Formula & Space group & System & Functional & Remark & Net spin on all the H atoms [electrons] & Net spin on all the Hf atoms [electrons] & Net spin on all the O atoms [electrons] & Net spin on all the Sc atoms [electrons] & Net spin on all the Zr atoms [electrons] \\
\hline
ordered Hf$_{0.5}$Zr$_{0.5}$O$_2$ & Pc, No. 7 & H–Sc complex (H$_\text{i}$–Sc$_\text{Hf}$), spin-1/2 center of approximate C1 symmetry in the -1 charge state, polar o-phase, Hf and Zr ordered on alternate (001) planes & HSE06 & this charge is never the stable one & 0.19 & 0.09 & 0.26 & 0.00 & 0.45 \\